DFT results

Calculations on VRh2 [Pnma] with DFT-r2SCAN yield a mean imaginary part of the interband dielectric function from 800 to 2500 nm of 49.
With r2SCAN+rVV10, we obtain for Rb2PuI2Br4 [C2/m] an energy offset ΔE to the next same-spin valence band of 0.16 eV.
With DFT-r2SCAN, we obtain for CaLa2S4 [I-42d] a mean Bader basin volume V_Bader of Ca of 13.5 Å^3, a mean Bader basin volume V_Bader of La of 20.3 Å^3 and a mean Bader basin volume V_Bader of S of 27.7 Å^3.
With r2SCAN+rVV10, we obtain for LaRb3Sb2Te6 [No. 12] a mean Bader charge on rubidium atoms of 0.77 e, a mean Bader charge on lanthanum atoms of 1.74 e, a mean Bader charge on antimony atoms of 0.75 e and a mean Bader charge on tellurium atoms of -0.92 e.
With r2SCAN shifted to the HSE06 gap, we obtain for Tb3Li4SbS8 [No. 166] a refractive index in the long-wavelength limit of 2.56, an ε∞ of 6.54, an index of refraction at 589 nm of 2.76, a birefringence in the long-wavelength limit of 0.153, a Δn at 589 nm of 0.213 and a direct absorption onset at α = 1 μm⁻¹ of 3.25 eV.
Calculations on PtPdLaSi2 [No. 129] with DFT-r2SCAN yield a D(EF) with spin-orbit interaction of 0.47 per eV per atom.
Calculations on Sn3Al3La2 [No. 47] with DFT-r2SCAN yield an EFG tensor eigenvalue Vzz for La of 1.87 ×10²¹ V/m², an EFG asymmetry parameter η at the La site of 0.77, a magnitude of the La quadrupole coupling constant of 9.32 MHz and a highest zero-field quadrupole resonance frequency of the La nuclei of 1.87 MHz.
With r2SCAN+rVV10, we obtain for HgNa2OCl2 [No. 63] an atomic volume of 23.5 A^3/atom.
With r2SCAN+rVV10, we obtain for PuTl5Te4 [No. 12] a nearest-neighbour bond length d(Pu–Te) of 3.11 Å, a nearest-neighbour bond length d(Tl–Te) of 3.18 Å and a distance between nearest thallium atoms of 3.41 Å.
Calculations on ZnP4O11 [No. 2] with r2SCAN shifted to the HSE06 gap yield a refractive index in the long-wavelength limit of 1.59, an ε∞ of 2.53, an index of refraction at 589 nm of 1.60, a birefringence in the long-wavelength limit of 0.016, a Δn at 589 nm of 0.017 and an Abbe number of 81.
Calculations on OsBr6Cl [No. 15] with r2SCAN+rVV10 yield an atomic volume of 30.1 A^3/atom.
With DFT-r2SCAN, we obtain for Sn4AuNi2 [No. 166] an ε′(633 nm) of -2.4 and an imaginary permittivity ε″ at 633 nm of 25.
Calculations on La4SnSiTe2 [P2/m] with r2SCAN+rVV10 yield a density of states at the Fermi level of 0.13 per eV per atom.
Calculations on C12H18Co3N4O18 [No. 2] with r2SCAN+U+rVV10 yield an effective valence band density of states (300 K) of 4.7e+20 per cm³, an energy offset ΔE to the next same-spin valence band of 0.05 eV and an energy separation between the spin-up and spin-down valence-band maxima of 0.18 eV.
Calculations on SrCu2GaAl [Imm2] with DFT-r2SCAN yield an atomic volume of 19.1 A^3/atom.
With DFT-r2SCAN, we obtain for GaZnNi4 [No. 12] a magnitude of the Ga quadrupole coupling constant of 17.1 MHz and a highest zero-field quadrupole resonance frequency of the Ga nuclei of 8.66 MHz.
With DFT-HSE06, we obtain for SnMnY2O6 [No. 146] a calculated lowest direct bandgap of 3.34 eV and a calculated E_gap with SO coupling of 3.34 eV.
With DFT-r2SCAN, we obtain for Cu2ScLaSi2 [No. 164] an EFG tensor eigenvalue Vzz for La of -5.42 ×10²¹ V/m², an EFG asymmetry parameter η at the La site of 0.00, a magnitude of the La quadrupole coupling constant of 27.0 MHz, a highest zero-field quadrupole resonance frequency of the La nuclei of 5.78 MHz, an EFG tensor eigenvalue Vzz for Sc of -0.09 ×10²¹ V/m² and an EFG asymmetry parameter η at the Sc site of 0.00.
Calculations on Gd2Si2O7 [P-1] with DFT-r2SCAN yield a mean Bader charge on gadolinium atoms of 2.25 e, a mean Bader charge on silicon atoms of 3.31 e and a mean Bader charge on oxygen atoms of -1.59 e.
With DFT-r2SCAN, we obtain for Au2MgBa [No. 62] an Im ε_inter at ħω = 0.5 eV of 64, an Im ε_inter at ħω = 0.75 eV of 44, an Im ε_inter at ħω = 1 eV of 31, an Im ε_inter at ħω = 1.25 eV of 25, an Im ε_inter at ħω = 1.5 eV of 21 and an Im ε_inter at ħω = 2 eV of 11.
Calculations on K2F3 [No. 74] with DFT-r2SCAN yield an energy offset ΔE to the next same-spin valence band of 0.00 eV and an energy separation between the spin-up and spin-down valence-band maxima of 0.00 eV.
Calculations on CrMnCoO4 [No. 74] with r2SCAN+U yield a bulk modulus K of 190 GPa.
With r2SCAN+rVV10, we obtain for GaAuZn2Te4 [No. 121] a linear pressure coefficient of Eg of 93.9 meV/GPa, a calculated bandgap volume deformation potential αV of -5.14 eV, a calculated derivative of the smallest direct gap with respect to ln V of -5.14 eV and a hydrostatic bulk modulus of 54.8 GPa.
With DFT-r2SCAN, we obtain for Y7LaO12 [No. 24] a mean Bader basin volume V_Bader of La of 19.2 Å^3, a mean Bader basin volume V_Bader of Y of 13.0 Å^3 and a mean Bader basin volume V_Bader of O of 16.4 Å^3.
Calculations on Rh5Ta2Ge [No. 55] with DFT-r2SCAN yield a σ_abs/V for a small spherical nanoparticle in water at λ = 400–700 nm of 6.5 μm²/μm³ and a σ_abs/V for a small spherical nanoparticle in water at λ = 700–1350 nm of 3.3 μm²/μm³.
With r2SCAN+rVV10, we obtain for Ca2Sc2Sb2P [I4/mmm] a reflectance at a wavelength of 450 nm of 44 %, a reflectance at a wavelength of 550 nm of 36 %, a reflectance at a wavelength of 633 nm of 37 % and a reflectance at a wavelength of 650 nm of 36 %.
With DFT-r2SCAN, we obtain for Ni3CaB2 [No. 181] a mean Bader basin volume V_Bader of Ca of 11.3 Å^3, a mean Bader basin volume V_Bader of Ni of 11.9 Å^3 and a mean Bader basin volume V_Bader of B of 8.6 Å^3.
Calculations on scheelite-type OsRbO4 with DFT-r2SCAN yield a nearest-neighbour bond length d(Os–O) of 1.74 Å and a nearest-neighbour bond length d(Rb–O) of 2.93 Å.
Calculations on MnRbP3O9 [No. 146] with DFT-HSE06 yield a magnitude of the largest Mn magnetic moment within atomic spheres of 4.30 Bohr magnetons.
Calculations on BaTlO2Br [No. 63] with DFT-HSE06 yield a calculated VBM–CBM gap of 3.67 eV.
With DFT-r2SCAN, we obtain for Zr3PdC [Cmcm] a C44 of 56.5 GPa, a C55 of 79.1 GPa and a C66 of 66.3 GPa.
Calculations on Al3RhScY2Si2 [No. 38] with DFT-r2SCAN yield a σ_abs/V for a small spherical nanoparticle in water at λ = 400–700 nm of 11 μm²/μm³ and a σ_abs/V for a small spherical nanoparticle in water at λ = 700–1350 nm of 3.9 μm²/μm³.